Computed values

Calculations on CaPb2 [I41/amd] with r2SCAN+rVV10 yield a bulk modulus of 42 GPa.
Calculations on the point defect V_S^0 in Pd6Ag2S [Fm-3m, no. 225] (in the sulfur-rich limit) with DFT (r2SCAN) yield a formation energy of 2.09 eV.
Calculations on antiperovskite Co3ZnN with DFT (r2SCAN) yield a largest atomic moment of 1.18 μB, a magnetisation of 0.81 T, a size of the spin polarisation at Fermi level of 35 % and a lead of parallel spins over the best other order of 42 meV per magnetic atom.
Calculations on BaCaGa4O8 [Imm2] with DD-RSH-CAM with spin-orbit coupling yield a calculated band gap of 6.79 eV.